{"compound": "KPrO2(11-20)", "space_group": "R-3m", "system": "film 3.6 angstroms in thickness", "method": "HSE06", "net magnetic moment μ [μ_B/atom]": 0.50}
{"compound": "ordered AlP0.8Sb0.2", "space_group": "Cm", "system": "neutral interstitial P, 30-atom supercell, referenced to the pure elements", "method": "LDA", "remark": "doubtful: it includes the strain energy of another functional's geometry", "formation energy E_f [eV]": 2.48}
{"compound": "SrNiIn4(110)", "space_group": "Cmcm", "system": "film 8.6 angstroms in thickness", "method": "SOGGA", "theoretical band-gap energy [eV]": 0.00}
{"compound": "HgTl4S2", "space_group": "P-1", "method": "PET-MAD-S 1.6+D3(BJ) (machine-learned potential)", "bulk modulus B_0 [GPa]": 13}